PBE predicts that neutral Mg on the Zn site (next to 1 S and 3 Se) in Mg2Zn2S3Se (P3m1, no. 156) (32-atom supercell, referenced to the pure elements) (remark: doubtful: it includes the strain energy of another functional's geometry) has a defect formation energy of -1.08 eV.
LDA predicts that a neutral native As interstitial in GaAl3As2SbP (Pm, no. 6) (32-atom supercell, referenced to the pure elements) (remark: doubtful: it includes the strain energy of another functional's geometry) has a defect formation energy of 2.37 eV.
PBEsol gives a neutral Ge-on-W antisite in NbWGeSi3 (Amm2) (36-atom cell, from the pure elements) a defect formation energy of 3.82 eV.
PBE gives neutral Sc on the In site (site 2 of 3) in ScIn3O6 (R3, no. 146) (30-atom supercell, referenced to the pure elements) a defect formation energy of -4.95 eV.
revPBE predicts that a neutral Sc-site vacancy (site 1 of 2) in Sc4InGaN6 (C2/m, no. 12) (24-atom supercell, referenced to the pure elements) (remark: doubtful: it includes the strain energy of another functional's geometry) has a defect formation energy of 8.64 eV.
r²SCAN gives neutral Cd on the Zn site in Cd2MgZnS3Te (Pm, no. 6) (32-atom supercell, referenced to the pure elements) a defect formation energy of 0.37 eV.
PBE predicts that a neutral Hf-site vacancy (site 3 of 3) in Hf3SSe5 (P3m1, no. 156) (63-atom supercell, referenced to the pure elements) (remark: doubtful: it includes the strain energy of another functional's geometry) has a defect formation energy of 6.88 eV.
SevenNet-0 (machine-learned potential) predicts that a neutral native O interstitial in Ba2PbTiO6 (Cm, no. 8) (30-atom supercell, referenced to the pure elements) has a defect formation energy of 0.84 eV.
LDA gives neutral Se on the S site (site 3 of 5) in NbMo3S5Se3 (P3m1, no. 156) (36-atom supercell, referenced to the pure elements) (remark: doubtful: it includes the strain energy of another functional's geometry) a defect formation energy of 0.76 eV.
SevenNet-l3i5 (machine-learned potential) gives a neutral Zn vacancy in ZnO (F-43m) (32-atom cell, Zn-rich) a defect formation energy of 5.23 eV.
MACE-MPA-0 (machine-learned potential) predicts that neutral As on the In site in a sheet of LuInAsCl (36-atom supercell, referenced to the pure elements) has a defect formation energy of 0.84 eV.
PET-OMat-S (machine-learned potential) predicts that a neutral Zn-site vacancy in MgCdZnS3 (P3m1, no. 156) (24-atom supercell, referenced to the pure elements) has a defect formation energy of 4.05 eV.
PBEsol gives a neutral Sr-site vacancy (6-fold site) in Sr2SbCl (P3m1, no. 156) (36-atom supercell, referenced to the pure elements) a defect formation energy of 4.00 eV.
SevenNet-l3i5 (machine-learned potential) predicts that a neutral C vacancy in Sn3SiC4 (P-43m) (32-atom cell, from the pure elements) has a defect formation energy of 0.02 eV.
PBE+D3(BJ) gives neutral O in an interstitial position in TaNbW2Se8 (Pmm2, no. 25) (24-atom supercell, referenced to the pure elements) a defect formation energy of -1.08 eV.
LDA predicts that a neutral S-site vacancy (next to 3 Ga) in ordered In0.5Ga0.5S (R3m, no. 160) (28-atom supercell, referenced to the pure elements) (remark: doubtful: it includes the strain energy of another functional's geometry) has a defect formation energy of 3.60 eV.
LDA gives a neutral Sn-site vacancy (site 1 of 2) in Sn2GeSiO8 (Cmm2, no. 35) (24-atom supercell, referenced to the pure elements) a defect formation energy of 11.35 eV.
r²SCAN predicts that a neutral Si-site vacancy in Sc4Ir7Si6 (Im-3m, no. 229) (34-atom supercell, referenced to the pure elements) has a defect formation energy of 3.68 eV.
PET-MAD-S 1.6 (machine-learned potential) gives a neutral Sn vacancy in SnGe7 (Pmm2) (32-atom cell, Sn-rich) a defect formation energy of 2.30 eV.
PBEsol predicts that a neutral In-site vacancy (next to 1 N) in In4NPAs2 (R3m, no. 160) (32-atom supercell, referenced to the pure elements) has a defect formation energy of 3.98 eV.
SCC-DFTB (tight binding) predicts that a neutral single vacancy (site 2 of 4) in Si (C2/m, no. 12) (48-atom supercell, referenced to the pure elements) (remark: doubtful) has a defect formation energy of 4.62 eV.
SevenNet-l3i5+D3(BJ) (machine-learned potential) predicts that a neutral O-site vacancy (site 2 of 4) in Mg2CdZnO4 (Pmm2, no. 25) (32-atom supercell, referenced to the pure elements) has a defect formation energy of 5.20 eV.
PBE gives a neutral S-site vacancy (next to 6 Lu) in Lu3ScS4 (Pm-3m, no. 221) (32-atom supercell, referenced to the pure elements) (remark: doubtful) a defect formation energy of 3.61 eV.
SevenNet-l3i5 (machine-learned potential) predicts that a neutral single vacancy in face-centered cubic Ru (27-atom supercell, referenced to the pure elements) has a defect formation energy of 1.70 eV.